Simulation summary

## orthorhombic La2Cu2O5 (lanthanum copper oxide) in Pbam, (010) surface, slab thickness = 20.8 Å
r²SCAN results
average nearest-neighbor distance ⟨dNN⟩: 2.027 Å
extent of the slab's atomic coordinates along the surface normal: 19.98 Å
shortest interatomic distance d_min: 1.894 Å

## trigonal InSnCrF6 (indium tin chromium fluoride) in P3, atomically thin sheet, layer count 2
LDA+U results
largest local magnetic moment (spin contribution): 2.826 Bohr magnetons